First-principles data

When the magnesium tungsten selenide MgWSe4 (P2/c) is calculated with PET-OMAD-S (machine-learned potential), the G_VRH is 18.06 GPa, the isotropic Young's modulus in the Voigt–Reuss–Hill (VRH) scheme is 48.81 GPa, the Poisson's ratio νH in the Hill approximation is 0.351, the speed of sound (longitudinal, polycrystalline) is 3.545 km/s, the isotropic aggregate VS is 1.696 km/s and the elastic-constant Debye temperature TD is 199.4 K.

We ran DFT-r2SCAN on the calcium nickel oxide CaNiO (P42/mmc) (on the lattice of CaNiN) and found that its G_VRH is 51.63 GPa, its isotropic Young's modulus in the Voigt–Reuss–Hill (VRH) scheme is 133.4 GPa, its C11 is 322.4 GPa, its C12 is 60.87 GPa, its C33 is 127.0 GPa and its C44 is 34.35 GPa.

When intermetallic Fe7GaAl4 (P-3m1) is calculated with MACE-MPA-0 (machine-learned potential), the G_VRH is 77.14 GPa, the isotropic Young's modulus in the Voigt–Reuss–Hill (VRH) scheme is 197.2 GPa, the C11 is 279.0 GPa, the C12 is 96.42 GPa, the C13 is 71.28 GPa and the C33 is 298.2 GPa.

When the yttrium indium titanium oxide YInTi2O7 (Imma) is calculated with PET-OMat-S (machine-learned potential), the G_VRH is 73.83 GPa, the isotropic Young's modulus in the Voigt–Reuss–Hill (VRH) scheme is 194.8 GPa, the Poisson's ratio νH in the Hill approximation is 0.320, the speed of sound (longitudinal, polycrystalline) is 7.265 km/s, the isotropic aggregate VS is 3.741 km/s and the elastic-constant Debye temperature TD is 548.2 K.